At the G0W0@ωB97X-D3(BJ)//ωB97X-D3(BJ) level, gaseous Fe(CO)3(thf) (name: tricarbonyl(tetrahydrofuran)iron) (remark: not checked against measurements) shows an ionisation energy of occupied level 25, counted from the highest, degenerate levels grouped of 21.1 eV, an ionisation energy of occupied level 26, counted from the highest, degenerate levels grouped of 24.8 eV, an ionisation energy of occupied level 27, counted from the highest, degenerate levels grouped of 25.8 eV, an ionisation energy of occupied level 28, counted from the highest, degenerate levels grouped of 33.2 eV and an ionisation energy of occupied level 29, counted from the highest, degenerate levels grouped of 33.7 eV.
According to r2SCAN+rVV10, the reaction O-SbCl2* + H2O + H2O → O-SbCl(OH)* + HCl + H2O (co-reactant's ligand exchange; following O-H* + SbCl3 → O-SbCl2* + HCl; the grafted Sb is bonded to one O of the surface) on α-cristobalite SiO2(101) with 4.9 Q3 silanols (single Si-OH) per nm² (1.63 nm² cell) (remark: this method missed its lab check on barriers; the saddle may be that of another motion) has an activation barrier from the adsorbed state of 0.64 eV, a transition state energy with respect to the isolated reactants of -0.67 eV, a reverse barrier height with respect to an intermediate of 0.46 eV and an overall energy barrier including desorption (largest rise from any state to a later one) of 1.85 eV.
According to r2SCAN ΔSCF, an In atom (with a share of the trapped electrons; neighbours O at 2.10, 2.15, 2.20 and 2.30 Å; nearest metal In at 2.84 Å; 2.21 Å from the defect) at an O vacancy holding one H (charge -1; as H on metal; the missing O was bonded to 1 In, 1 Ga and 1 Zn; nearest metals Zn at 1.9 Å, Ga at 1.9 Å, In at 2.2 Å, Ga at 3.2 Å and In at 3.7 Å) in amorphous mixed oxide of indium, gallium and zinc in the atomic proportions 3:2:1 (remark: not checked against measurements; a learned potential made the glass; metals trap two of the electrons, and in HSE06 such forms are almost never as stable as charge +1; without the cell's charged background, about 0.2 eV higher per unit of positive charge) has an In 3d BE shift vs. mean In BE of the defect-free film of -0.36 eV.
According to HSE06 on r2SCAN geometries, an O atom (bonded to 2 In and 1 Zn at 2.06 to 2.17 Å) in amorphous In-Ga-Zn oxide (In:Ga:Zn = 2:1:3) (defect-free, quenched sample 7) (remark: such values missed their lab check; a learned potential made the glass) has an electric quadrupole coupling constant C_Q of the O-17 nucleus of -2.32 MHz.
According to r2SCAN+rVV10//rev-vdW-DF2, NO on Ru(0001) with 1.3 DMBD nm⁻² preadsorbed (1.59 nm² cell, dmbd: 2,3-dimethylbutadiene) (remark: the same calculation in rev-vdW-DF2 missed its lab check on clean surfaces) has an energy of adsorption (negative = exothermic) of -3.03 eV.
According to optB88-vdW//rev-vdW-DF2, the reaction Ir(cod)(Cp)* → Ir(cyclo[CCHCHCHCH])(cod)* + H* on Ir(211) precovered with 7.7 O per nm² (1.82 nm² cell, cod: 1,5-cyclooctadiene) (remark: the same calculation in rev-vdW-DF2 missed its lab check on clean surfaces' barriers; the barrier may be too low, as DFT didn't follow the whole path) has an activation barrier relative to the adsorbed reactant of 0.65 eV.
At the HSE06 (partly with r2SCAN force constants) + T-matrix and Boltzmann transport level, interstitial C in wurtzite ZnO (P63mc) (charge +1, 1 unpaired electron, no free-carrier scattering, 1e20 defects/cm³, averaged over directions) (remark: the same calculation in r2SCAN missed its lab check on dopants that give free carriers; the defect's scattering is probably a little low; leaves out scattering by the defect's spin or reorientation; from a small supercell, whose images affect the defect strongly; rough, as an atom is too loosely held to be harmonic) shows a lattice thermal conductivity at 300 K with defect scattering from force-constant changes only (defect mass neglected) of 35.5 W/mK.
According to r2SCAN, Bi-doped InSb (F-43m, 2.3×10²⁰ cm⁻³, 1.56% of Sb sites substituted) (periodic array of neutral dopants, at the undoped r2SCAN+rVV10 lattice) (remark: not checked against measurements) has an average linear lattice expansion if the cell were free to relax of 0.048 %, a dopant lattice expansion coefficient β = (Δa/a)/N of 2.14 Å^3 and a computed ΔEg from dopant-induced strain only of -0.009 eV.
According to optB88-vdW//rev-vdW-DF2, the reaction Ni(dmap)2* → Ni(CH3N(CH3)CH2C(CH3)O)(dmap)* + H* on Ni/Si-terminated NiSi(111) precovered with 7.8 Ni per nm² (1.54 nm² cell, dmap: 1-dimethylamino-2-propoxide) (remark: the same calculation in rev-vdW-DF2 missed its lab check on clean surfaces' barriers; the barrier may be too high, as the path starts above the reactants' lowest state; the clean surface was searched harder than the layer; it binds differently on the clean surface) has a change in transition-state energy from the clean surface, with both energies relative to the gas of 0.74 eV.
At the r2SCAN+rVV10 level, a Cl atom (bonded to In; accepting an H bond from O; one of 2 alike) of intact adsorbed InCl3 on amorphous HfO2 surface with OH at an areal density of 6.7 nm⁻² (coverage 0.84 per nm²) (remark: one small patch, and a learned potential made the glass) shows a Cl–In bond length of 2.40 Å, a r(H···A) as hydrogen-bond acceptor from O–H of 2.10 Å and a height h above the top non-H atom of the adsorbate-free slab of 0.9 Å.
According to r2SCAN, La migration by the vacancy mechanism in OsAl (Pm-3m) (starting from La on Os's site and a vacancy of Os, whose lowest pair has La moved to Al's site) (remark: not checked against measurements; an upper bound; activation energies built on it missed their lab check) has a migration barrier in all three dimensions of 3.03 eV and a highest saddle-point energy for solute jumps, relative to the most stable solute–vacancy pair of 1.00 eV.
At the r2SCAN level, an O atom (neighbours Ga at 1.82 Å (which has 4 O), In at 2.11 Å (5 O), In at 2.18 Å (5 O); 3.09 Å from the defect) at an O vacancy (charge 0; the missing O was bonded to 2 In and 1 Ga; nearest metals Zn at 1.5 Å, Ga at 1.8 Å, In at 2.2 Å, In at 2.4 Å and In at 3.7 Å) in amorphous mixed oxide of indium, gallium and zinc in the atomic proportions 1:2:1 (remark: such values missed their lab check; a learned potential made the glass) shows an electric quadrupole coupling constant C_Q of the O-17 nucleus of 6.38 MHz and an EFG tensor asymmetry of 0.33.
According to PBEsol, disorder due to antisite defects in CaSi2 (R-3m, rhombohedral) (long-range order parameter 0.75, where 1 is ordered and 0 random) (remark: the lattice partly rebuilt itself on relaxing) has a typical spacing from one calcium atom to the closest other calcium atom of 3.54 Å, a typical nearest-neighbor distance from Ca to Si of 2.90 Å and a typical spacing from one silicon atom to the closest other silicon atom of 2.38 Å.
At the harmonic transition-state theory on optB88-vdW//rev-vdW-DF2 level, the dissociation of adsorbed Si3H8 into adsorbed SiH3SiHSiH3 and H on CH2CHCH2-precovered Co/Si-terminated CoSi(100) (3.4 CH2CHCH2/nm²) (1.17 nm² cell) (remark: the same calculation in rev-vdW-DF2 missed its lab check on clean surfaces' barriers; the layer rearranges into a higher form than its reference, and a lower one may exist) shows a log10 of the site-normalized backward rate constant in s⁻¹ at unit coverages, 300 °C of 9.8 and a log10 of the probability of reaction per impinging gas molecule at 300 °C, provided the layer does not block it of 0.0.
At the PBEsol on HSE06 geometries level, W on In's site with added H (charge +3; spin moment 1 μB; at the interface; nearest its centre are O at 0.9 Å, H at 1.5 Å and W at 1.5 Å) in a stack of In2O3(001) (bixbyite, Ia-3) with an amorphous Al2O3 overlayer (remark: atoms' shifts narrowly missed their lab check; one small model of the interface; includes a wider rearrangement of the stack) shows a defect-induced initial-state O 1s core-level shift for one atom 0.9 Å from the defect center of 2.46 eV, a defect-induced initial-state O 1s core-level shift for one atom 2.3 Å from the defect center of 2.34 eV, a defect-induced initial-state O 1s core-level shift for one atom 2.4 Å from the defect center of 1.57 eV, a defect-induced initial-state O 1s core-level shift for one atom 2.5 Å from the defect center of 1.47 eV, a defect-induced initial-state Al 2p core-level shift for one atom 2.6 Å from the defect center of 1.10 eV and a defect-induced initial-state O 1s core-level shift for one atom 2.7 Å from the defect center of 0.05 eV.
At the PBEsol level, the band of the Si-H stretch of SiH bonded to Ge and two Si (one mode per cell) beside the reacting site before the step SiH4(g) → SiH3* + H* (at two bonded surface atoms (bare Ge and bare Ge)) on Si(110) slab with H atoms on the remaining surface sites (1.3 nm² cell) (remark: not checked against measurements; rough, from few k-points) shows a per-cell infrared absorption intensity summed over x and y in the surface plane of 60 km/mol.
At the r2SCAN level, rutile GeO2 (P42/mnm) with H at 2.08% of the O positions and a dopant density of 1.5 × 10²¹ /cm³ (periodic array of neutral dopants, at the undoped r2SCAN lattice, no spin-orbit coupling) (remark: not checked against measurements; the mass is rough, as the band is strongly mixed) shows a doped-to-undoped band velocity ratio at the Fermi surface, corrected for supercell band folding of 0.63.
At the HSE06-D3(BJ)//r2SCAN+rVV10 level, the reaction Hf* + 4 F* + 4 Hacac(g) → Hf vacancy + Hf(acac)4(g) + 4 HF(g) at a top Hf atom (originally bonded to 6 F) on HfF4(-111) slab (1.78 nm² cell) (remark: r2SCAN+rVV10 missed its lab check on which materials etch) shows an overall reaction energy per atom removed of 2.85 eV.
At the HSE06 ΔSCF level, a Si atom (bonded to 4 Si at 2.33 to 2.47 Å; 4.1 Å from the defect's centre; 5.2 Å into the Si from the interface) at interstitial H (charge -1; 7.4 Å into the Si from the interface) in a stack of Si4O5N2 on Si(001) (remark: atoms' shifts narrowly missed their lab check; one small model of the interface; the frozen core made Si's shifts 12% too large in test molecules) shows a Si 2p binding energy minus its mean over interior atoms of the silicon without the defect of -0.87 eV.
According to transition-state theory with Eckart tunneling on r2SCAN-D4//ωB97X-D3(BJ), the gas-phase abstraction Rh(acac)3 + CH3 → Rh(CH3C(O)CHC(CH2)O)(acac)2 + CH4 (acac: acetylacetonate) (remark: not checked against measurements) has a log10 rate constant (cm3 molecule-1 s-1, 100 °C, high-P limit) of -15.5, a log10 rate constant (cm3 molecule-1 s-1, 200 °C, high-P limit) of -15.1, a log10 rate constant (cm3 molecule-1 s-1, 300 °C, high-P limit) of -14.7 and a log10 rate constant (cm3 molecule-1 s-1, 400 °C, high-P limit) of -14.4.
According to optB88-vdW//rev-vdW-DF2, cyclo[CH(SiI2)CHCHCHCH]* → cyclo[CH(SiI)CHCHCHCH]* + I* over Si-terminated HfSi(210) in the b < c < a axis setting (remark: not checked against measurements) has an energy of reaction with all species adsorbed separately of -0.20 eV.
At the LAK on r2SCAN geometries level, an O atom (bonded to 3 In and 1 Zn; 2.93 Å from the defect) at an O vacancy (charge 0; the missing O was bonded to 4 In; nearest metals In at 1.9 Å, In at 1.9 Å, In at 2.3 Å, In at 2.4 Å and In at 3.8 Å) in amorphous indium zinc oxide with an atomic In:Zn ratio of 5:1 (remark: such values missed their lab check; a learned potential made the glass; it may ionize in a larger cell) shows an electric quadrupole coupling constant C_Q of the O-17 nucleus of 2.42 MHz.
According to ωB97M-V//ωB97X-D3(BJ), the gas-phase abstraction Nb((CH3)3CN)(N(CH3)2)3 + CH3 → Nb(CH3C(CH2)(CH3)N)(N(CH3)2)3 + CH4 (remark: this method missed its lab check on transition metals' reaction enthalpies) has a ΔH of reaction at 298 K of -4.6 kJ/mol, a molar Gibbs energy change on reaction at 100 °C and a pressure of 1 bar of -11.1 kJ/mol, a molar Gibbs energy change on reaction at 200 °C and a pressure of 1 bar of -12.4 kJ/mol, a molar Gibbs energy change on reaction at 300 °C and a pressure of 1 bar of -13.6 kJ/mol and a molar Gibbs energy change on reaction at 400 °C and a pressure of 1 bar of -14.8 kJ/mol.
At the r2SCAN+rVV10//rev-vdW-DF2 level, the reaction CH* → C* + H* on Al-terminated γ-TiAl(110) precovered with 15.3 Al per nm² (1.37 nm² cell) (remark: not checked against measurements; the slab's lower magnetic state isn't used) shows an energy of reaction with all species adsorbed separately of -0.29 eV.
According to HSE06-D3(BJ)//r2SCAN+rVV10, the etch step *Ga + *AsH + HF(g) + NH3(g) → *Ga-F + *AsH-H + NH3(g) (HF splitting its H-F bond over Ga and AsH, with NH3 as the proton's relay) on GaAs(110) with one OH on each top Ga and one H on each top As (1.35 nm² cell) (remark: not checked against measurements; a better way to the gas may need less; other bonds change too; the surface is metastable, as it has a lower form) has a ΔE_des of the gaseous product of 0.76 eV.
At the HSE06 on r2SCAN geometries level, a Zn atom (bonded to 4 O at 1.93 to 2.15 Å) in amorphous In-Ga-Zn oxide (In:Ga:Zn = 1:4:1) (defect-free, quenched sample 3) (remark: such values missed their lab check; a learned potential made the glass) shows a nuclear quadrupole coupling constant C_Q of ⁶⁷Zn of 30.2 MHz.
At the HSE06 level, a Sc dopant on a Si site (Sc_Si) in 3C-SiC (F-43m, cubic) (3C polytype, charge 0, spin 1/2, about C3v symmetry, nucleus: C with 4 Si at 1.88 to 1.89 Å, 2.82 Å from the atom with the most spin, mean of 3 alike) shows an isotropic ¹³C hyperfine coupling constant of 12.1 MHz, a b(¹³C) (where A∥ = a + 2b) of 6.67 MHz, a N↑ − N↓ in the atom's Voronoi cell of 0.059 electrons, a spin-up minus spin-down s occupation in the atom's PAW sphere of 0.003 electrons and a l = 1 component of the spin population in the atom's PAW sphere of 0.035 electrons.
According to HSE06, a Ca dopant on an Al site next to a B dopant on an Al site (Ca_Al–B_Al) in AlN (charge +1, spin 1, about C1 symmetry, nucleus: N with 3 Al at 1.90 to 1.92 Å and 1 Ca at 2.25 Å, 3.15 Å from the atom with the most spin) has a l = 1 component of the spin population in the atom's PAW sphere of 0.488 electrons.
At the HSE06 (relaxed in HSE06) + transition-state theory with r2SCAN prefactors level, an O vacancy in amorphous Ga-Zn oxide (Ga:Zn = 5:1) (174-atom sample no. 5) (remark: a learned potential made the glass; not checked against measurements; the highest saddle's energy is only estimated; corrected for the glass's own relaxation) shows a log10 D (cm²/s) at 100 °C, q = +2 of -20.2, a log10 D (cm²/s) at 200 °C, q = +2 of -16.4, a log10 D (cm²/s) at 300 °C, q = +2 of -13.9 and a log10 D (cm²/s) at 400 °C, q = +2 of -12.1.
At the PBEsol level, Mn migration by the vacancy mechanism in rock-salt TiN (Fm-3m) (path: the lowest for long-range travel, on Ti's site, paired with a vacancy of Ti) (remark: a rival form or path lies close; not checked against measurements) shows a ΔVm (> 0 if the migration barrier rises under compression) of 7.3 Å^3, a minimum ∂Em/∂ε_biax over orientations, (001) plane, tensile strain positive of -246 meV/%, a rate of change of the diffusion barrier with equibiaxial tensile strain in the (001) plane, highest value over orientations of -164 meV/%, a (∂Em/∂ε)_min over orientations, uniaxial stress along [100], tension positive of -137 meV/% and a maximum strain derivative of the migration barrier over orientations, uniaxial stress along [100] (tensile strain positive) of -68 meV/%.
According to r2SCAN, H in an interstitial position next to a Se dopant on a S site (H_i–Se_S) in 2H-MoS2 (2H polytype, at the measured lattice, charge 0, C1 symmetry, local vibrational mode: the 2nd highest of 3, a bend or wag of H across its bond to S) has a kinetic energy distribution (KED) fraction for the H atom in the defect of 0.94, a modal KE fraction (S neighbour, 1.40 Å from defect H) of 0.04 and an angle of the mode eigenvector to the crystallographic c axis at the defect's hydrogen atom of 44 deg.
According to r2SCAN, a Pb dopant on a Zn site (Pb_Zn) in ZnSe (net spin 1 μB at charge +1 and 0 μB at charge 0) (remark: such values missed their lab check) has a luminescence band width at 0 K for capture of an electron by the defect with charge +1 of 0.19 eV and a FWHM at 0 K of the luminescence from hole capture by a centre of charge 0 of 0.17 eV.